First-principles data

[r²SCAN] NbTiCN (space group P4/mmm): lattice constant a = 3.098 Å, lattice constant c = 4.361 Å, density = 6.618 g/cm³, mean distance to the nearest neighbour = 2.181 Å
[Tersoff (force field)] Ge5Si3 (space group Pmm2), uniaxial strain ε = +0.75% along [100]: volume = 21.7 Å³ per atom
[r2SCAN+D3(BJ)] Ca2SbTaO6 (space group I4/m), at p = 6 GPa: calculated band gap = 1.55 eV
[GGA-PBEsol] Zn2SSe (space group R3m), uniaxial strain ε = -1.2% along [0001]: calculated smallest direct gap = 1.470 eV
[r²SCAN] BeHg2Zn (space group P21), -1.5% uniaxial strain along [001]: density of states within about 0.2 eV of the Fermi level = 0.267 states/eV per atom
[LDA] Zr2Ge2SeS (space group P4mm): energy of formation = -1.25 eV per atom
[GW (G₀W₀@PBE)] AlB2P2As (space group P3m1): calculated band gap = 1.23 eV
[LDA] W4SeS7 (space group R3m), -1% (0001) biaxial strain: volume = 17.3 Å³ per atom
[GGA-PBE] AlScBi2O6 (space group P4/mmm): mean electron mass = 0.17 electron masses
[GGA-PBEsol] tetragonal barium iron arsenide (space group I4/mmm), +2.4% biaxial strain in (001), no Poisson relaxation: calculated band gap = 0.00 eV [expt.: unstrained BaFe2As2 (phase not stated): band gap = 0 eV (a metal, no gap)]
[AM05] Fe2CO (space group R-3m) (remark: doubtful: it includes the strain energy of another functional's geometry): energy of formation = -0.24 eV per atom
[SevenNet-0 (machine-learned potential)] ZnCo2Li3O6 (space group C2/m): shear modulus (Hill average) = 30.52 GPa, Young's modulus (Hill average) = 82.23 GPa